BEEF-vdW gives intermetallic RuPtRhAl₃ (Amm2, orthorhombic) a formation energy per atom of -0.72 eV atom⁻¹.
DFT-LDA gives Ag₃Cd₂BiO₆ (silver cadmium bismuth oxide) (C2/m, monoclinic) a formation energy per atom of -0.73 eV atom⁻¹.
r2SCAN meta-GGA gives YSc2GaN4 (Pmmm) a formation energy per atom of -1.55 eV atom⁻¹.
HSE06 hybrid DFT predicts that intermetallic Sr₂LaCu (P4mm, tetragonal) has a formation energy per atom of 0.02 eV atom⁻¹.
HSE06 hybrid DFT predicts that Cu₂Sn₂AsBiSb₂ (C2, monoclinic) (remark: doubtful: it includes the strain energy of another functional's geometry) has a formation energy per atom of 0.03 eV atom⁻¹.
PET-OMAD-S (machine-learned potential) gives Zr2RhZn (Fm-3m) a formation energy per atom of -0.46 eV atom⁻¹.
DFT (PBEsol) predicts that Cu₂GaAlO₄ (copper gallium aluminum oxide) (P-3m1, trigonal) has a formation energy per atom of -1.77 eV atom⁻¹.
DFT (PBEsol) predicts that GaAl4Sb5 (Cm) has a formation energy per atom of -0.12 eV atom⁻¹.
r2SCAN meta-GGA gives intermetallic Ca₆MgCd₃Al₂ (I4mm, tetragonal) a formation energy per atom of -0.27 eV atom⁻¹.
RPA@r2SCAN predicts that intermetallic PtPd (P-6m2, hexagonal) has a formation energy per atom of -0.01 eV atom⁻¹.
r2SCAN meta-GGA predicts that P₂Te₂O₇ (C2/m, monoclinic) has a formation energy per atom of -1.10 eV atom⁻¹.
HSE06 hybrid DFT gives Pd₂AgS₃ (palladium silver sulfide) (P-3m1, trigonal) a formation energy per atom of -0.34 eV atom⁻¹.
WC predicts that intermetallic Ti₂VAu (P4/mmm, tetragonal) has a formation energy per atom of -0.27 eV atom⁻¹.
RPA@r2SCAN predicts that potassium metaaluminate (P-3m1, trigonal) has a formation energy per atom of -2.64 eV atom⁻¹. As measured, KAlO2 (Pbca) has a formation enthalpy of -1141 kJ/mol (298 K).
DFT (PBEsol) predicts that PdBaAsO₆ (P312, trigonal) has a formation energy per atom of -1.39 eV atom⁻¹.
rSCAN predicts that Pb₄Te₂Br₃Cl (Cm, monoclinic) (remark: doubtful: it includes the strain energy of another functional's geometry) has a formation energy per atom of -0.91 eV atom⁻¹.
TM gives K₃Co₂BiO₆ (potassium cobalt bismuth oxide) (C2/m, monoclinic) (remark: not the ground state; doubtful: it includes the strain energy of another functional's geometry) a formation energy per atom of -1.18 eV atom⁻¹.
DFT (PBEsol) gives SnCdAsSb (I2₁2₁2₁, orthorhombic) a formation energy per atom of -0.02 eV atom⁻¹.
r2SCAN meta-GGA gives Al₂B₂AsBi₃ (C2, monoclinic) a formation energy per atom of 0.32 eV atom⁻¹.
TM predicts that Bi4As2S3 (P-3m1) (remark: doubtful: it includes the strain energy of another functional's geometry) has a formation energy per atom of -0.23 eV atom⁻¹.
DFT (PBEsol) predicts that Na₂RuI₆ (sodium ruthenium iodide) (R-3, rhombohedral) (remark: doubtful: it includes the strain energy of another functional's geometry) has a formation energy per atom of -0.73 eV atom⁻¹.
HSE06 hybrid DFT gives Ti₄C₂SbP (P-6m2, hexagonal) (remark: doubtful: it includes the strain energy of another functional's geometry) a formation energy per atom of -0.99 eV atom⁻¹.
PET-OMAD-S (machine-learned potential) predicts that In₂Ga₅As₇ (indium gallium arsenide) (I-4m2, tetragonal) has a formation energy per atom of -0.26 eV atom⁻¹.
PET-OMAD-S (machine-learned potential) predicts that Na₂AlGaSe₄ (sodium aluminum gallium selenide) (I-4, tetragonal) has a formation energy per atom of -0.91 eV atom⁻¹.